We ran LDA on Zr2Pd2Cu2GaAl (P-4m2) and found that its mean density of states in a window of roughly ±0.4 eV centred on E_F is 0.442 states/eV per atom.
We ran r2SCAN on Nb2Ir2In (P4/mbm) and found that its mean density of states in a window of roughly ±0.4 eV centred on E_F is 0.490 states/eV per atom.
When Fe14AlSi (P4/mmm) is calculated with LDA, the mean density of states in a window of roughly ±0.4 eV centred on E_F is 1.072 states/eV per atom, the spin polarisation in the vicinity of the Fermi level is 1.01 % and the highest spin moment of any atom is 2.335 Bohr magnetons.
When a neutral Co monovacancy (V(Co)) (next to 8 Co and 4 Cu) in Co5NiCu2 (Pmm2) (supercell size: 32 atoms) is calculated with r2SCAN, the mean density of states in a window of roughly ±0.4 eV centred on E_F is 0.830 states/eV per atom, the spin polarisation in the vicinity of the Fermi level is -66.66 %, the total magnetic moment per cell is 37.77 Bohr magnetons and the highest spin moment of any atom is 1.970 Bohr magnetons.